1. a-Hf0.5Zr0.5O2/a-SiO2 interface with a nearby oxygen vacancy, 0.3 Å into the amorphous Hf0.5Zr0.5O2 from interface 1, total charge 0, reaction: the O vacancy + H2 → 2 H on its cations: r2SCAN+rVV10 (remark: one path at one site in one model; the H2 is bound to the site; not checked against measurements) ΔETS vs. neutral site + H2(g) 0.43 eV, final-state energy on the reaction path, measured from the unreacted neutral site and isolated H2 -0.82 eV